First-principles data

Crystal & Space group & Method & Softest optical mode frequency at q = 0 (negative if unstable) [cm-1] \\
\hline
Ba$_2$SOCl$_2$ & C2, no. 5 & rev-vdW-DF2 & -80.79 \\
Mg$_6$LaSc & P4/mmm, no. 123 & PET-OMAD-S (machine-learned potential) & 44.49 \\
CoCu$_4$Al$_7$ & Cmm2, no. 35 & EAM (force field) & -32.81 \\
Cd$_3$HgSSe$_3$ & P3m1, no. 156 & r2SCAN meta-GGA & 22.17 \\